LDA predicts that RbPbAs in P63mc (remark: doubtful: it includes the strain energy of another functional's geometry) has a ΔHf of -0.33 eV/atom.
LDA predicts that Cd5Hg2S7 in R3m, No. 160 (remark: doubtful: it includes the strain energy of another functional's geometry) has a ΔHf of -0.56 eV/atom.